Computed values

[DD-PBE0 on HSE06 geometries] zinc oxide (ZnO), Sn-for-Zn substitution adjacent to the Zn vacancy, charge +1, spin 1/2, about C1 symmetry, nucleus: Zn with 4 O at 1.93 to 2.00 Å, 2.0 Å from the atom with the most spin (remark: the isotropic part lacks core polarization): isotropic hyperfine coupling constant of ⁶⁷Zn = -19.1 MHz, axial hyperfine parameter b(⁶⁷Zn) (where A∥ = a + 2b) = -1.84 MHz